| crystal | system | theory | remark | lower limit of log10 of the uptake rate on Co(0001) over that on SiO2 (150 °C) | lower limit of log10 of the uptake rate on Co(0001) over that on SiO2 (250 °C) | lower limit of log10 of the uptake rate on Co(0001) over that on SiO2 (350 °C) | upper limit of log10 of the uptake rate on Co(0001) over that on SiO2 (150 °C) | upper limit of log10 of the uptake rate on Co(0001) over that on SiO2 (250 °C) | upper limit of log10 of the uptake rate on Co(0001) over that on SiO2 (350 °C) |
|---|---|---|---|---|---|---|---|---|---|
| bare Co(0001) versus amorphous SiO2 with 4.1 OH per nm² | initial uptake of tricarbonyl(1,3-cyclohexadiene)ruthenium with no inhibitor, precursor at 10 Pa | transition-state theory on rev-vdW-DF2//r2SCAN+rVV10 (no better than guessing on published processes) | this method missed its lab check on sticking probabilities; first steps on ideal surfaces, not a film's selectivity; one patch of a glass that a learned potential made; the limits are for a further step that takes 1 s or no time; the slab has a lower form; this approach missed its lab check on selectivity; uptake on Co(0001) may be too high; uptake on SiO2 may be too low | 5.1 | 5.2 | 5.3 | 14.5 | 14.6 | 12.9 |